## the (20-25)[1-210] symmetric tilt grain boundary in hcp Ti
r2SCAN results
remark: not checked against measurements; r2SCAN puts another bulk phase lower; may depend on the cell's size
interfacial work of separation: 3.50 J m-2